## clean β-Si3N4 (0001) surface after reconstruction, one impact of a neutral 25 eV Cl atom, θ = 0°, aim point 0.1 Å from the topmost Si, impact parameter 0.10 Å to an Si 0.6 Å below the top and 1.66 Å to an N at the top, T = 0 K
PBEsol on r2SCAN geometries results
remark: not checked against measurements; one trajectory, not a mean
lasting ΔE: relaxed slab with Cl and whatever it lost, at rest, minus pristine slab and free Cl: -0.79 eV

## Si(100)(2×1)-Cl, one Cl per dimer atom, with F substituted for Cl at 6.8 nm⁻², one impact of a neutral 25 eV Ar atom, perpendicular incidence, target point 0.1 Å from the highest Si, line 0.59 Å from F lying 1.5 Å above the top and 0.10 Å from Si lying at the top, substrate at 0 K
r2SCAN+rVV10 on r2SCAN geometries results
remark: not checked against measurements; one trajectory, not a mean
energy of the relaxed post-impact slab and all outgoing species at rest, relative to the initial slab plus the isolated projectile: 3.21 eV

## chlorinated monoclinic HfO2(-111) with 2.3 terminal and 6.9 bridging Cl per nm², one impact of a neutral 50 eV Ar atom, normal incidence, aimed at a point 0.1 Å from the middle of the widest gap between the top atoms, trajectory passing 0.14 Å from O 0.6 Å below the top and 1.89 Å from Hf 0.1 Å below the top, slab at 0 K
r2SCAN meta-GGA results
remark: not checked against measurements; the slab is thin for this impact; one trajectory, not a mean
lasting ΔE: relaxed slab with Ar and whatever it lost, at rest, minus pristine slab and free Ar: 6.28 eV

## bare TiN(100), one impact of a neutral 50 eV Ar atom, incident along the normal, on a line that passes 1.08 Å from N at the top and 1.12 Å from Ti 0.2 Å below the top, slab at 0 K
PBEsol on r2SCAN geometries results
remark: not checked against measurements; one trajectory, not a mean
energy of the relaxed post-impact slab and all outgoing species at rest, relative to the initial slab plus the isolated projectile: 4.87 eV